| Compound | Symmetry | Case | Functional | Remark | Result |
|---|---|---|---|---|---|
| Hf3ZrS7Se | P3m1 | - | B3PW91 | - | calculated minimum direct band gap 2.284 eV; median photon energy hν for optical transitions 6.111 eV |
| Nb₄SrBaO₁₂ | P2/m | - | r²SCAN | - | average electron effective mass 0.87 mₑ |
| YbSb₂O₄I | P4/mmm | - | GGA-PBEsol | - | incompressibility 77 GPa |
| Ni3GaVSe8 | R3m | on the lattice of Mn3GaVSe8 | HSE | - | calculated band-gap energy 0.00 eV |
| V₂ZrC | Cmcm | -2.4% biaxial strain in the (010) plane | r²SCAN | - | atomic volume 12.5 Å³/atom |
| CaZrSeO6 | P312 | - | GGA-PBEsol | - | lowest Γ-point phonon frequency excluding acoustic modes (imaginary reported as negative) 52.18 1/cm; average high-frequency dielectric constant 4.084; long-wavelength refractive index n_∞ averaged over polarisation directions 2.021; double refraction (n_e − n_o) -0.329 |
| BeZnSi2P4 | Fmm2 | - | r²SCAN | - | atomic volume 17.6 Å³/atom |
| MgRuCuZn | Pmmm | - | GGA-PBEsol | - | electronic density of states near the Fermi level (within about 0.2 eV) 0.437 states/eV per atom; Fermi-surface average of v_F 4.246 10⁵ m/s |
| Sn₄SSeTe₂ | Cmmm | - | PET-OMAD-S (machine-learned potential) | - | G_H 21.12 GPa; Hill-averaged Young's modulus 55.40 GPa; Poisson's ratio (Voigt–Reuss–Hill average) 0.312; isotropic aggregate V_P 3.536 km s⁻¹; polycrystalline transverse sound velocity 1.849 km s⁻¹; elastic-constant Debye temperature T_D 202.2 K |
| CuScSeTe | R3m | - | SCAN+rVV10 | - | enthalpy of formation -0.86 eV/atom |
| Pd₃MnLa₂P₄ | P-4m2 | - | r²SCAN | not the ground state | polycrystalline transverse sound velocity 2.589 km s⁻¹; elastic-constant Debye temperature T_D 328.1 K |
| BiIn₂NiPd | P3m1 | +1.5% biaxial strain in the (10-10) plane | r²SCAN | - | unit-cell parameter c 6.019 Å; density 9.596 g/cm3; avg. NN distance r_NN 2.746 Å; minimum distance from In to its nearest neighbors 2.718 Å; longest In bond length in the first coordination shell 3.311 Å; (10-10) out-of-plane strain -1.901 % |
| ZnHgCd₄Te₆ | P3m1 | - | Stillinger-Weber (force field) | - | incompressibility 45 GPa |
| In₄Pd₂Sc₃ | P-6 | - | HSE | - | electronic density of states near the Fermi level (within about 0.2 eV) 0.235 states/eV per atom |
| Ba₂GeO₂S₂ | P2₁/m | - | r²SCAN | - | average electron effective mass 0.60 mₑ |
| Mg3Hg2Se5 | I-4m2 | +1.5% biaxial strain in the (001) plane | HSE | - | a 4.350 Å; unit-cell parameter c 29.34 Å; density 5.199 g/cm3; avg. NN distance r_NN 2.614 Å; minimum distance from Se to its nearest neighbors 2.584 Å; longest Se bond length in the first coordination shell 2.677 Å |
| In₂Ni₃PdZr₂ | P-4m2 | - | GGA-PBEsol | - | incompressibility 157 GPa |
| SrNiGa6 | P4/mmm | - | r²SCAN | - | electronic density of states near the Fermi level (within about 0.2 eV) 0.258 states/eV per atom; G_H 38.82 GPa; Hill-averaged Young's modulus 99.48 GPa; c11 136.4 GPa; c12 29.89 GPa; c13 52.92 GPa |
| Zn₄Si₃GeO₁₂ | P-1 | - | GGA-PBEsol | - | atomic volume 8.6 Å³/atom |
| CuIr₄ | I4/m | - | r²SCAN | - | electronic density of states near the Fermi level (within about 0.2 eV) 0.835 states/eV per atom |
| Pd₄Pt₂Cu₂Fe | Imm2 | - | r²SCAN | - | electronic density of states near the Fermi level (within about 0.2 eV) 0.555 states/eV per atom; degree of spin polarisation around E_F -19.42 %; maximum spin magnetic moment on a single atom 3.419 μ_B |
| Pb₂SiO₄ | Pnma | - | r²SCAN | - | hole effective mass (harmonic mean over directions) 1.585 mₑ |
| Ni₂La₃ | I4/mmm | - | GGA-PBEsol | - | lowest Γ-point phonon frequency excluding acoustic modes (imaginary reported as negative) 26.24 1/cm |
| WCuAl | Imma | - | EAM (force field) | - | lowest Γ-point phonon frequency excluding acoustic modes (imaginary reported as negative) 47.59 1/cm |